DFT results

Formula & Functional & Remark & E_seg relative to the same defect in bulk WSi2 (negative = bound) [eV] \\
\hline
diffusion of the pair of substitutional C and a vacancy on Si sites along the (112)[1-10] symmetric tilt grain boundary in C11b WSi2 & GGA-PBEsol & not checked against measurements & -3.69 \\